{"formula": "monoclinic (P21/c) HfO2 with Al on 3.12% of the cation sites and H on 1.56% of the anion sites", "case": "stress-free, one quasi-random Hf31AlO63H cell", "xc": "r2SCAN+rVV10", "effective CN of Al": 4.8, "mean bond length at Al sites [angstrom]": 1.904, "effective CN of Hf": 6.7, "mean bond length at Hf sites [angstrom]": 2.122, "effective CN of O": 3.4, "mean bond length at O sites [angstrom]": 2.117}
{"formula": "(Ca, Si) co-doped layered hexagonal Al₀.₇₅Sc₀.₂₅N with 4.17% Ca and 4.17% Si on the cation sites, layers held flat", "case": "unstressed, disorder represented by a single Al₃₂Sc₁₂Si₂Ca₂N₄₈ quasirandom cell", "xc": "r2SCAN+rVV10", "effective CN of Al": 4.5, "mean bond length at Al sites [angstrom]": 1.968, "effective CN of Si": 4.5, "mean bond length at Si sites [angstrom]": 1.860, "effective CN of Sc": 4.8, "mean bond length at Sc sites [angstrom]": 2.110}
{"formula": "rock salt Al0.67Sc0.33N with Ti on 8.33% of the cation sites and C on 8.33% of the anion sites", "case": "stress-free, one quasi-random Al28Sc16Ti4C4N44 cell", "xc": "r2SCAN+rVV10", "effective CN of Al": 5.8, "mean bond length at Al sites [angstrom]": 2.082, "effective CN of Sc": 5.9, "mean bond length at Sc sites [angstrom]": 2.171, "effective CN of Ti": 5.6, "mean bond length at Ti sites [angstrom]": 2.092}